zinc-blende CdSe [F-43m], (110) surface, 8.6 Å film
functional: PBE0@PBE
computed smallest valence-to-conduction band gap at the same k-point: 2.841 eV
expt.: bulk CdSe (zincblende, F-43m): band gap 1.7 eV (300 K)

BiCa2S [No. 166]
functional: DFT-LDA
computed bandgap: 0.00 eV

MgAu5Cu4 [P4/mmm]
functional: hybrid DFT (HSE06)
density of states N(E) averaged over approximately EF ± 0.2 eV: 0.251 states/eV per atom

PtY2Te, slab cut parallel to the (11-20) plane, thickness ≈ 12 Å, indices referred to the ordered cell, Ni substituted for the outermost Pt
functional: DFT (PBEsol)
mean distance to the closest neighbouring atom: 2.792 angstrom
vertical height h between the lowest and highest atoms: 10.74 angstrom
substituent–host NN distance in the slab: 2.617 angstrom

Ga2AgAu4La [No. 166], (11-20) surface, slab thickness = 11.1 Å
functional: r²SCAN+D4
γ_surf: 1.06 J m⁻²

AlAgSr2 [No. 11], (010) surface, slab thickness = 7.0 Å
functional: DFT-LDA
γ_surf: 0.86 J m⁻²

Mo2VReTe8 [Imm2], neutral Mo interstitial, 24-atom cell
functional: r²SCAN+rVV10
remark: doubtful: the moment doesn't fit the electron count, so bands are partly filled on this k-mesh
net μ_spin per cell: 1.001 μB
largest atomic spin magnetic moment: 1.484 μB

CdN6 [No. 5]
functional: PBEsol+D3(BJ)
remark: doubtful: it includes the strain energy of another functional's geometry
formation enthalpy: 0.37 eV atom⁻¹
expt.: CdN6 (Pbca): formation enthalpy 108 kcal/mol (298 K)

Nd2Sn2O7 [Fd-3m], S substituting for O (next to 4 Nd), 1 in 28
functional: DFT (r2SCAN)
remark: doubtful
substitution energy: 5.74 eV

NiPt4Co [No. 123]
functional: hybrid DFT (HSE06)
remark: doubtful: it includes the strain energy of another functional's geometry
formation enthalpy: -0.34 eV atom⁻¹

strontium orthogermanate [No. 70]
functional: DFT (r2SCAN)
remark: doubtful
hole effective mass mh* harmonically averaged over directions: 1.872 m_0

Tc2P3, slab cut parallel to the (100) plane, about 10 Å thick, with antimony in place of the outermost phosphorus
functional: optB86b-vdW
density of states N(E) averaged over approximately EF ± 0.2 eV: 0.536 states/eV per atom

Pd4Lu [No. 87]
functional: hybrid DFT (HSE06)
density of states N(E) averaged over approximately EF ± 0.4 eV: 0.289 states/eV per atom

Zr5Si3N [P63/mcm], Sb substituting for Si, 1 in 12
functional: r²SCAN+SOC
density of states N(E) averaged over approximately EF ± 0.4 eV: 0.399 states/eV per atom

InMg3Co [No. 123]
functional: DFT (r2SCAN)
computed bandgap: 0.00 eV

Hf5Ge3 [No. 193], Mo_Ge, 1-in-12 replacement
functional: DFT (r2SCAN)
cell parameter a: 7.964 angstrom
c-axis length: 5.570 angstrom
average distance from the dopant site to its 11 nearest neighbors: 2.882 angstrom
relative change in mean atomic volume: 0.821 %